Calculated properties

When Ag2CuPTe4 [I-4] is calculated with r2SCAN+rVV10 (remark: with most of the surface rearranged), the elongation of the equilibrium morphology is 1.06, the Wulff shape flatness is 1, the largest {hkl} Wulff area fraction is 37 %, the average surface energy γ_avg of the Wulff particle is 0.41 J/m2, the E_form (5 nm NP) is 0.107 eV/atom and the Wulff crystal sphericity is 0.97. We ran r²SCAN on Sc3IrO [Cmcm, No. 63] and found that its elongation of the equilibrium morphology is 1.12, its Wulff shape flatness is 1.06, its largest {hkl} Wulff area fraction is 26 %, its average surface energy γ_avg of the Wulff particle is 1.396 J/m2, its E_form (5 nm NP) is -1.602 eV/atom and its Wulff crystal sphericity is 0.95. We ran r²SCAN on Zr2Rh3Pd3 [Pmmm, No. 47] and found that its elongation of the equilibrium morphology is 1, its Wulff shape flatness is 1.04, its largest {hkl} Wulff area fraction is 33 %, its average surface energy γ_avg of the Wulff particle is 2.151 J/m2, its E_form (5 nm NP) is -0.495 eV/atom and its Wulff crystal sphericity is 0.96. We ran r2SCAN+rVV10 on Ni3Bi2Se2 [C2/m, No. 12] and found that its elongation of the equilibrium morphology is 1.13, its Wulff shape flatness is 1.72, its largest {hkl} Wulff area fraction is 37 %, its average surface energy γ_avg of the Wulff particle is 0.64 J/m2, its E_form (5 nm NP) is -0.144 eV/atom and its Wulff crystal sphericity is 0.88. We ran r²SCAN on YC [C2/m] and found that its elongation of the equilibrium morphology is 1.29, its Wulff shape flatness is 1.3, its largest {hkl} Wulff area fraction is 38 %, its average surface energy γ_avg of the Wulff particle is 0.99 J/m2, its E_form (5 nm NP) is -0.195 eV/atom and its Wulff crystal sphericity is 0.86. We ran r²SCAN on RaSi4O9 [P-6c2, No. 188] (remark: with most of the surface rearranged) and found that its elongation of the equilibrium morphology is 1, its Wulff shape flatness is 1.1, its average surface energy γ_avg of the Wulff particle is 1.159 J/m2, its E_form (5 nm NP) is -2.958 eV/atom and its Wulff crystal sphericity is 0.92. When Fe5IrSi2 [P-4m2, No. 115] is calculated with r²SCAN, the elongation of the equilibrium morphology is 1.026, the Wulff shape flatness is 1, the largest {hkl} Wulff area fraction is 29 %, the average surface energy γ_avg of the Wulff particle is 2.16 J/m2, the E_form (5 nm NP) is -0.100 eV/atom and the Wulff crystal sphericity is 0.95. When Zr6FeSn2 [P-62m, No. 189] is calculated with r²SCAN, the elongation of the equilibrium morphology is 1.05, the Wulff shape flatness is 1, the largest {hkl} Wulff area fraction is 36.5 %, the average surface energy γ_avg of the Wulff particle is 1.62 J/m2, the E_form (5 nm NP) is -0.112 eV/atom and the Wulff crystal sphericity is 0.97. When MgPd2 [Pnma, No. 62] is calculated with r²SCAN, the elongation of the equilibrium morphology is 1.02, the Wulff shape flatness is 1.001, the largest {hkl} Wulff area fraction is 26 %, the average surface energy γ_avg of the Wulff particle is 1.44 J/m2, the E_form (5 nm NP) is -0.420 eV/atom and the Wulff crystal sphericity is 0.94. We ran r2SCAN+rVV10 on MoSi2-type Ti2Zn [I4/mmm, No. 139] and found that its elongation of the equilibrium morphology is 1, its Wulff shape flatness is 1.07, its largest {hkl} Wulff area fraction is 29 %, its average surface energy γ_avg of the Wulff particle is 2.27 J/m2, its E_form (5 nm NP) is 0.099 eV/atom and its Wulff crystal sphericity is 0.97. We ran r²SCAN on SrCuF4 [I4/mcm, No. 140] and found that its elongation of the equilibrium morphology is 1, its Wulff shape flatness is 1.11, its largest {hkl} Wulff area fraction is 30 %, its average surface energy γ_avg of the Wulff particle is 0.61 J/m2, its E_form (5 nm NP) is -2.986 eV/atom and its Wulff crystal sphericity is 0.93. When Sr6Ru3O14 [P3, No. 143] is calculated with r²SCAN, the elongation of the equilibrium morphology is 1.07, the Wulff shape flatness is 1, the largest {hkl} Wulff area fraction is 53 %, the average surface energy γ_avg of the Wulff particle is 0.566 J/m2, the E_form (5 nm NP) is -2.098 eV/atom and the Wulff crystal sphericity is 0.91. We ran r2SCAN+rVV10 on ThGeTe [I4/mmm, No. 139] and found that its elongation of the equilibrium morphology is 1, its Wulff shape flatness is 2.233, its largest {hkl} Wulff area fraction is 52 %, its average surface energy γ_avg of the Wulff particle is 0.75 J/m2, its E_form (5 nm NP) is -0.965 eV/atom and its Wulff crystal sphericity is 0.82. When NiAs-type nickel bismuthide [P63/mmc, No. 194] is calculated with r2SCAN+rVV10 (remark: with most of the surface rearranged), the elongation of the equilibrium morphology is 1.16, the Wulff shape flatness is 1, the largest {hkl} Wulff area fraction is 51 %, the average surface energy γ_avg of the Wulff particle is 0.90 J/m2, the E_form (5 nm NP) is 0.137 eV/atom and the Wulff crystal sphericity is 0.95. When PbS3 [P21/m] is calculated with r2SCAN+rVV10, the elongation of the equilibrium morphology is 1.76, the Wulff shape flatness is 1.34, the largest {hkl} Wulff area fraction is 36 %, the average surface energy γ_avg of the Wulff particle is 0.26 J/m2, the E_form (5 nm NP) is -0.192 eV/atom and the Wulff crystal sphericity is 0.85. When BaNb7O9 [P4/mmm, No. 123] is calculated with r²SCAN, the elongation of the equilibrium morphology is 1, the Wulff shape flatness is 1.358, the largest {hkl} Wulff area fraction is 52 %, the average surface energy γ_avg of the Wulff particle is 1.38 J/m2 and the E_form (5 nm NP) is -2.354 eV/atom. We ran r2SCAN+rVV10 on La4Cu3Sb8 [I-42m, No. 121] and found that its elongation of the equilibrium morphology is 1.08, its Wulff shape flatness is 1, its largest {hkl} Wulff area fraction is 26 %, its average surface energy γ_avg of the Wulff particle is 0.95 J/m2, its E_form (5 nm NP) is -0.693 eV/atom and its Wulff crystal sphericity is 0.97. When ScMgCo4B4 [P4/mmm] is calculated with r²SCAN, the elongation of the equilibrium morphology is 1, the Wulff shape flatness is 1.61, the largest {hkl} Wulff area fraction is 33 %, the average surface energy γ_avg of the Wulff particle is 2.23 J/m2, the E_form (5 nm NP) is -0.203 eV/atom and the Wulff crystal sphericity is 0.92. We ran r²SCAN on ε-nickel nitride and found that its elongation of the equilibrium morphology is 1.05, its Wulff shape flatness is 1, its largest {hkl} Wulff area fraction is 42 %, its average surface energy γ_avg of the Wulff particle is 1.78 J/m2, its E_form (5 nm NP) is 0.160 eV/atom and its Wulff crystal sphericity is 0.96. When Ba2Ca2Zn [I4/mmm, No. 139] is calculated with r2SCAN+rVV10, the elongation of the equilibrium morphology is 1, the Wulff shape flatness is 1.135, the average surface energy γ_avg of the Wulff particle is 0.49 J/m2, the E_form (5 nm NP) is 0.095 eV/atom and the Wulff crystal sphericity is 0.93. When ZrAgZn [P63/mmc] is calculated with r²SCAN, the elongation of the equilibrium morphology is 1, the Wulff shape flatness is 1.18, the largest {hkl} Wulff area fraction is 49 %, the average surface energy γ_avg of the Wulff particle is 1.556 J/m2, the E_form (5 nm NP) is 0.026 eV/atom and the Wulff crystal sphericity is 0.96. We ran r²SCAN on NiAs-type scandium monotelluride [P63/mmc, No. 194] and found that its elongation of the equilibrium morphology is 1.19, its Wulff shape flatness is 1, its largest {hkl} Wulff area fraction is 47 %, its average surface energy γ_avg of the Wulff particle is 0.69 J/m2, its E_form (5 nm NP) is -1.200 eV/atom and its Wulff crystal sphericity is 0.93. We ran r²SCAN on La2ZrO5 [Pnma] and found that its elongation of the equilibrium morphology is 1.04, its Wulff shape flatness is 1.11, its largest {hkl} Wulff area fraction is 46 %, its average surface energy γ_avg of the Wulff particle is 0.954 J/m2, its E_form (5 nm NP) is -3.618 eV/atom and its Wulff crystal sphericity is 0.89. We ran r2SCAN+rVV10 on BaAg7Cl12 [Im-3, No. 204] and found that its elongation of the equilibrium morphology is 1, its Wulff shape flatness is 1, its average surface energy γ_avg of the Wulff particle is 0.342 J/m2, its E_form (5 nm NP) is -0.928 eV/atom and its Wulff crystal sphericity is 0.96. We ran r2SCAN+rVV10 on Ca4RhSn [C2/c, No. 15] and found that its elongation of the equilibrium morphology is 1.08, its Wulff shape flatness is 1.15, its largest {hkl} Wulff area fraction is 29 %, its average surface energy γ_avg of the Wulff particle is 0.70 J/m2, its E_form (5 nm NP) is -0.343 eV/atom and its Wulff crystal sphericity is 0.93. We ran r2SCAN+rVV10 on Ag2ZnSnTe3S [Cm] and found that its elongation of the equilibrium morphology is 1.05, its Wulff shape flatness is 1.002, its largest {hkl} Wulff area fraction is 20 %, its average surface energy γ_avg of the Wulff particle is 0.43 J/m2, its E_form (5 nm NP) is -0.165 eV/atom and its Wulff crystal sphericity is 0.95. When Ti3Zn2Ga [Cmmm, No. 65] is calculated with r²SCAN, the elongation of the equilibrium morphology is 1.12, the Wulff shape flatness is 1.01, the average surface energy γ_avg of the Wulff particle is 1.818 J/m2, the E_form (5 nm NP) is -0.142 eV/atom and the Wulff crystal sphericity is 0.93. When SrAuAs [P63/mmc, No. 194] is calculated with r2SCAN+rVV10, the elongation of the equilibrium morphology is 1, the Wulff shape flatness is 1.094, the largest {hkl} Wulff area fraction is 40 %, the average surface energy γ_avg of the Wulff particle is 0.91 J/m2, the E_form (5 nm NP) is -0.880 eV/atom and the Wulff crystal sphericity is 0.95. When CaGe3 [I4/mmm] is calculated with r2SCAN+rVV10, the elongation of the equilibrium morphology is 1.09, the Wulff shape flatness is 1, the largest {hkl} Wulff area fraction is 31 %, the average surface energy γ_avg of the Wulff particle is 0.786 J/m2, the E_form (5 nm NP) is -0.161 eV/atom and the Wulff crystal sphericity is 0.96. When MgZnSe2 [P-4m2, No. 115] is calculated with r2SCAN+rVV10, the elongation of the equilibrium morphology is 1, the Wulff shape flatness is 1.03, the largest {hkl} Wulff area fraction is 63 %, the average surface energy γ_avg of the Wulff particle is 0.59 J/m2, the E_form (5 nm NP) is -1.004 eV/atom and the Wulff crystal sphericity is 0.91. We ran r²SCAN on RbPO2NH [R-3, No. 148] and found that its elongation of the equilibrium morphology is 1.01, its Wulff shape flatness is 1, its largest {hkl} Wulff area fraction is 54 %, its average surface energy γ_avg of the Wulff particle is 0.30 J/m2, its E_form (5 nm NP) is -1.646 eV/atom and its Wulff crystal sphericity is 0.919. We ran r2SCAN+rVV10 on InAsTe2 [R3m] and found that its elongation of the equilibrium morphology is 1.08, its Wulff shape flatness is 1, its largest {hkl} Wulff area fraction is 34 %, its average surface energy γ_avg of the Wulff particle is 0.327 J/m2, its E_form (5 nm NP) is 0.018 eV/atom and its Wulff crystal sphericity is 0.96.